ordered Ta$_{0.5}$Nb$_{0.5}$W$_{0.5}$Mo$_{0.5}$ (F$\bar{4}$3m), +2.25% [001] uniaxial strain by MS2 => density of electronic states g(E) within roughly 0.2 eV on either side of the Fermi level 0.621 states/eV per atom, average electron speed at the Fermi level 7.592 10⁵ m/s, E$_{strained}$ − E$_{unstrained}$ 6.491 meV per atom, uniaxial stress (+ tensile, − compressive) 5.832 GPa
Fe4InGaN2 (P-6m2) by r2SCAN meta-GGA => density of electronic states g(E) within roughly 0.2 eV on either side of the Fermi level 0.450 states/eV per atom, near-E$_{F}$ spin polarization 20.73 %, highest spin magnetic moment among all atomic sites 2.612 μB
MnAu$_{6}$Ag$_{2}$ (C2/m), (100) plane strained biaxially by +2.4% by LDA (VWN) => density of electronic states g(E) within roughly 0.2 eV on either side of the Fermi level 0.331 states/eV per atom, near-E$_{F}$ spin polarization -8.80 %, highest spin magnetic moment among all atomic sites 4.029 μB
CaAuBi (P4/nmm) by OFR2 => density of electronic states g(E) within roughly 0.2 eV on either side of the Fermi level 0.232 states/eV per atom
CoCu$_{7}$ (Fm$\bar{3}$m) by GGA-PBEsol (remark: not the ground state) => density of electronic states g(E) within roughly 0.2 eV on either side of the Fermi level 0.695 states/eV per atom, near-E$_{F}$ spin polarization -49.37 %, G$_{H}$ 62.93 GPa, Hill-averaged Young's modulus 168.3 GPa, single-crystal elastic constant C11 215.2 GPa, single-crystal elastic constant C12 151.1 GPa
ScPt$_{7}$ (Fm$\bar{3}$m) by MVS (remark: doubtful) => density of electronic states g(E) within roughly 0.2 eV on either side of the Fermi level 0.911 states/eV per atom
MgBiF$_{6}$ (R$\bar{3}$m), under 8 GPa by SCAN => density of electronic states g(E) within roughly 0.2 eV on either side of the Fermi level 0.308 states/eV per atom
Ti$_{2}$NiSi$_{2}$ (P4/mbm) by r2SCAN meta-GGA => density of electronic states g(E) within roughly 0.2 eV on either side of the Fermi level 0.528 states/eV per atom
ZrMoSnS$_{6}$ (Cm) by r2SCAN+D3(BJ) (remark: doubtful) => density of electronic states g(E) within roughly 0.2 eV on either side of the Fermi level 0.386 states/eV per atom
MoFe$_{4}$Au (F$\bar{4}$3m), (001) in-plane biaxial strain of +2%, no out-of-plane cell relaxation by r2SCAN meta-GGA (remark: doubtful) => density of electronic states g(E) within roughly 0.2 eV on either side of the Fermi level 0.749 states/eV per atom, near-E$_{F}$ spin polarization -30.77 %, highest spin magnetic moment among all atomic sites 2.652 μB, E$_{strained}$ − E$_{unstrained}$ 10.97 meV per atom, ⟨σ$_{∥}$⟩ (tension positive) 6.650 GPa
Cu$_{3}$Ni$_{3}$Sn$_{2}$ (Pm), (010) plane strained biaxially by +1.2% by r2SCAN meta-GGA => density of electronic states g(E) within roughly 0.2 eV on either side of the Fermi level 0.477 states/eV per atom, E$_{strained}$ − E$_{unstrained}$ 2.719 meV per atom, ⟨σ$_{∥}$⟩ (tension positive) 2.762 GPa
Sr4Zn3Ga (Pmm2) by rVV10 => density of electronic states g(E) within roughly 0.2 eV on either side of the Fermi level 0.861 states/eV per atom
W$_{2}$Ru$_{7}$Co (P3m1) by GGA-PBEsol => density of electronic states g(E) within roughly 0.2 eV on either side of the Fermi level 0.893 states/eV per atom, near-E$_{F}$ spin polarization -2.53 %, highest spin magnetic moment among all atomic sites 0.489 μB
diamond-cubic germanium by WC => density of electronic states g(E) within roughly 0.2 eV on either side of the Fermi level 0.022 states/eV per atom
Pt$_{3}$HgIn$_{2}$ (P4/mmm) by GGA-PBEsol => density of electronic states g(E) within roughly 0.2 eV on either side of the Fermi level 0.441 states/eV per atom
OsSe$_{4}$ (C2/m) by SCAN => density of electronic states g(E) within roughly 0.2 eV on either side of the Fermi level 0.262 states/eV per atom
CaLa$_{2}$Ag$_{6}$ (P6/mmm), uniaxial strain ∥ [11$\bar{2}$0]: -2.4%, transverse dimensions constant by r2SCAN meta-GGA => density of electronic states g(E) within roughly 0.2 eV on either side of the Fermi level 0.693 states/eV per atom, E$_{strained}$ − E$_{unstrained}$ 4.242 meV per atom, uniaxial stress (+ tensile, − compressive) -2.479 GPa
D022 VPt3 (I4/mmm), -3% uniaxial strain along [001] by MS2 => density of electronic states g(E) within roughly 0.2 eV on either side of the Fermi level 0.863 states/eV per atom, average electron speed at the Fermi level 3.390 10⁵ m/s, near-E$_{F}$ spin polarization 40.31 %, highest spin magnetic moment among all atomic sites 1.202 μB; vs experiment: unstrained VPt3 (phase not stated): ordered moment = 1 μB (for V, 1.7 K, atomically ordered)
Y$_{2}$AuMg (Fm$\bar{3}$m) by SCAN+rVV10 => density of electronic states g(E) within roughly 0.2 eV on either side of the Fermi level 0.676 states/eV per atom, average electron speed at the Fermi level 4.170 10⁵ m/s
In$_{2}$Cu$_{2}$Sn$_{3}$ (I4/mmm) by r2SCAN meta-GGA => density of electronic states g(E) within roughly 0.2 eV on either side of the Fermi level 0.424 states/eV per atom
WRu (Pm-3m) by GGA-PBEsol => density of electronic states g(E) within roughly 0.2 eV on either side of the Fermi level 1.768 states/eV per atom, average electron speed at the Fermi level 3.639 10⁵ m/s, near-E$_{F}$ spin polarization 13.59 %, highest spin magnetic moment among all atomic sites 0.377 μB
Cs2LaRuO6 (Fm-3m) by r2SCAN meta-GGA => density of electronic states g(E) within roughly 0.2 eV on either side of the Fermi level 0.603 states/eV per atom
In$_{2}$Al$_{2}$NAs$_{3}$ (Pmm2), +1% [001] uniaxial strain by HSE06 hybrid DFT => density of electronic states g(E) within roughly 0.2 eV on either side of the Fermi level 0.014 states/eV per atom
SbSe (Imm2), -4.5% biaxial strain in the (010) plane, other dimensions held by TM => density of electronic states g(E) within roughly 0.2 eV on either side of the Fermi level 0.121 states/eV per atom
HgSe$_{2}$ (Fm$\bar{3}$m), with the lattice vectors of ZnSe$_{2}$ by r2SCAN meta-GGA => density of electronic states g(E) within roughly 0.2 eV on either side of the Fermi level 0.648 states/eV per atom, average electron speed at the Fermi level 7.522 10⁵ m/s
Pd3SeS3Te2 (P3m1), on the lattice of Pt3SeS3Te2 by rev-vdW-DF2 => density of electronic states g(E) within roughly 0.2 eV on either side of the Fermi level 0.488 states/eV per atom
SnC (P-4m2) by GGA-PBEsol => density of electronic states g(E) within roughly 0.2 eV on either side of the Fermi level 0.350 states/eV per atom
Ir$_{2}$NiSn (P4/mmm) by optB88-vdW => density of electronic states g(E) within roughly 0.2 eV on either side of the Fermi level 0.980 states/eV per atom, average electron speed at the Fermi level 2.833 10⁵ m/s
Mn$_{2}$CrGeS$_{6}$ (R3), +3% [0001] uniaxial strain by HSE06 hybrid DFT => density of electronic states g(E) within roughly 0.2 eV on either side of the Fermi level 0.160 states/eV per atom, near-E$_{F}$ spin polarization 42.25 %, highest spin magnetic moment among all atomic sites 3.821 μB
TiBrI$_{2}$ (Ama2), +1% [010] uniaxial strain by vdW-DF-cx (remark: doubtful: the k-mesh, or the interpolation on it, may be too coarse) => density of electronic states g(E) within roughly 0.2 eV on either side of the Fermi level 1.189 states/eV per atom, near-E$_{F}$ spin polarization 83.52 %, highest spin magnetic moment among all atomic sites 0.455 μB
LaSn (Cmcm), +1.5% shear deformation between [100] and [010] by r2SCAN+SOC => density of electronic states g(E) within roughly 0.2 eV on either side of the Fermi level 0.746 states/eV per atom, average electron speed at the Fermi level 3.468 10⁵ m/s
Fe9Ge (C2/m), +1.6% uniaxial strain along [001] by GGA-PBEsol (remark: doubtful) => density of electronic states g(E) within roughly 0.2 eV on either side of the Fermi level 0.810 states/eV per atom